Formula & System & Theory & Remark & Ru–H bond length [angstrom] & Smallest bond length d(Ru–Ru) [angstrom] & Length of the longest ruthenium–ruthenium bond [angstrom] \\
\hline
Ru(0001)-(2×2) with 0.25 ML of O in hcp sites & surface Ru atom (bonded to H and 9 Ru; 1.2 Å below the adsorbate-free surface's top heavy atom; one of 2 alike) beside reacted GaEt3 (split into C4H10Ga (on Ru) and C2H5 (on Ru)), adsorbate coverage of 0.99 per nm² & r2SCAN+rVV10 & other products may be lower & 2.02 & 2.57 & 2.71 \\